compound; symmetry; theory; energy relative to the R3m phase [meV per atom]
ordered Mg0.5Zn0.5S; I-42d, tetragonal; PET-MAD-S 1.6 (machine-learned potential); -9.04